Calculated properties

CsHfO(AsO4) (Pna21) by r2SCAN → theoretical density 5.65 g cm⁻³, energy relative to competing phases -29 meV atom⁻¹, E$_{coh}$ 5.53 eV atom⁻¹
orthorhombic LaRuIr$_2$Si$_2$ (Cmmm) by r2SCAN → theoretical density 11.27 g cm⁻³, energy relative to competing phases 29 meV atom⁻¹, E$_{coh}$ 6.56 eV atom⁻¹, density of states at the Fermi level 0.34 per eV per atom
Cu3PSe3S (Pmn21) by r2SCAN → theoretical density 5.21 g cm⁻³, energy relative to competing phases -2 meV atom⁻¹, E$_{coh}$ 3.45 eV atom⁻¹
tetragonal CaCu$_2$P$_2$ (I4/mmm) by r²SCAN+rVV10 → theoretical density 4.95 g cm⁻³, energy relative to competing phases 17 meV atom⁻¹, E$_{coh}$ 4.18 eV atom⁻¹, density of states at the Fermi level 0.25 per eV per atom